Calculated properties

DFT (r2SCAN) run on Ce₆Pd₆P₁₇ (cerium palladium phosphide) (space group No. 217) finished: reflectance at 450 nm = 46 %, reflectance at 550 nm = 47 %, reflectance at 633 nm = 45 %, reflectance at 650 nm = 44 %
DFT (r2SCAN) run on intermetallic Sr₂Pt₃CuZn₄ (space group No. 115) finished: reflectance at 450 nm = 51 %, reflectance at 550 nm = 64 %, reflectance at 633 nm = 65 %, reflectance at 650 nm = 64 %
DFT (r2SCAN) run on intermetallic MoCo₅ (space group No. 189) finished: reflectance at 450 nm = 63 %, reflectance at 550 nm = 62 %, reflectance at 633 nm = 61 %, reflectance at 650 nm = 61 %
DFT (r2SCAN) run on SrCuAlSi₂ (strontium copper aluminum silicide) (space group No. 119) finished: reflectance at 450 nm = 54 %, reflectance at 550 nm = 48 %, reflectance at 633 nm = 44 %, reflectance at 650 nm = 44 %
DFT (r2SCAN) run on intermetallic La₆MgAl₅ (space group No. 65) finished: reflectance at 450 nm = 68 %, reflectance at 550 nm = 58 %, reflectance at 633 nm = 57 %, reflectance at 650 nm = 58 %
DFT (r2SCAN) run on Ru₂FeSi (ruthenium iron silicide) (space group No. 123) finished: reflectance at 450 nm = 51 %, reflectance at 550 nm = 57 %, reflectance at 633 nm = 54 %, reflectance at 650 nm = 53 %
DFT (r2SCAN) run on intermetallic Ho₃Tl₅ (space group No. 63) finished: reflectance at 450 nm = 57 %, reflectance at 550 nm = 59 %, reflectance at 633 nm = 62 %, reflectance at 650 nm = 63 %
DFT (r2SCAN) run on TiVB₄ (titanium vanadium boride) (space group No. 71) finished: reflectance at 450 nm = 51 %, reflectance at 550 nm = 54 %, reflectance at 633 nm = 56 %, reflectance at 650 nm = 56 %
DFT (r2SCAN) run on intermetallic Fe₂MoAl (space group No. 225) finished: reflectance at 450 nm = 58 %, reflectance at 550 nm = 53 %, reflectance at 633 nm = 56 %, reflectance at 650 nm = 56 %
DFT (r2SCAN) run on BaRu2Al9 (space group P6/mmm) finished: reflectance at 450 nm = 53 %, reflectance at 550 nm = 51 %, reflectance at 633 nm = 48 %, reflectance at 650 nm = 47 %
DFT (r2SCAN) run on PdAu2Zn7 (space group P3m1) finished: reflectance at 450 nm = 68 %, reflectance at 550 nm = 74 %, reflectance at 633 nm = 83 %, reflectance at 650 nm = 85 %
DFT (r2SCAN) run on TaNb12Ir3 (space group Pmmm) finished: reflectance at 450 nm = 63 %, reflectance at 550 nm = 66 %, reflectance at 633 nm = 65 %, reflectance at 650 nm = 65 %
DFT (r2SCAN) run on Ca₃Ni₆PtC₂ (calcium nickel platinum carbide) (space group No. 166) finished: reflectance at 450 nm = 45 %, reflectance at 550 nm = 53 %, reflectance at 633 nm = 53 %, reflectance at 650 nm = 53 %
r2SCAN+U run on CuPdO₂ (copper palladium oxide) (space group No. 47) finished: reflectance at 450 nm = 24 %, reflectance at 550 nm = 34 %, reflectance at 633 nm = 35 %, reflectance at 650 nm = 35 %
DFT (r2SCAN) run on intermetallic GdIr₂ (space group No. 227) finished: reflectance at 450 nm = 66 %, reflectance at 550 nm = 66 %, reflectance at 633 nm = 67 %, reflectance at 650 nm = 68 %
DFT (r2SCAN) run on Hf6NS (space group R-3) finished: reflectance at 450 nm = 48 %, reflectance at 550 nm = 51 %, reflectance at 633 nm = 50 %, reflectance at 650 nm = 51 %
DFT (r2SCAN) run on MoAlB₄ (molybdenum aluminum boride) (space group No. 71) finished: reflectance at 450 nm = 37 %, reflectance at 550 nm = 39 %, reflectance at 633 nm = 38 %, reflectance at 650 nm = 39 %
DFT (r2SCAN) run on intermetallic W₃Mo₄ (space group No. 139) finished: reflectance at 450 nm = 57 %, reflectance at 550 nm = 57 %, reflectance at 633 nm = 58 %, reflectance at 650 nm = 58 %
DFT (r2SCAN) run on DyRuAsO (space group No. 129) finished: reflectance at 450 nm = 41 %, reflectance at 550 nm = 48 %, reflectance at 633 nm = 44 %, reflectance at 650 nm = 43 %
DFT (r2SCAN) run on YRu₂Ge₂B (space group No. 123) finished: reflectance at 450 nm = 39 %, reflectance at 550 nm = 40 %, reflectance at 633 nm = 43 %, reflectance at 650 nm = 44 %
DFT (r2SCAN) run on intermetallic Y₅Au₄Al (space group No. 123) finished: reflectance at 450 nm = 42 %, reflectance at 550 nm = 48 %, reflectance at 633 nm = 53 %, reflectance at 650 nm = 54 %
DFT (r2SCAN) run on intermetallic Ca₂Au₄ZnSn₃ (space group No. 115) finished: reflectance at 450 nm = 51 %, reflectance at 550 nm = 58 %, reflectance at 633 nm = 56 %, reflectance at 650 nm = 55 %
DFT (r2SCAN) run on intermetallic Nb₂Cu (space group No. 129) finished: reflectance at 450 nm = 60 %, reflectance at 550 nm = 59 %, reflectance at 633 nm = 61 %, reflectance at 650 nm = 62 %
r2SCAN+rVV10 run on Mn₂Te₂Se (space group No. 166) finished: reflectance at 450 nm = 31 %, reflectance at 550 nm = 37 %, reflectance at 633 nm = 43 %, reflectance at 650 nm = 44 %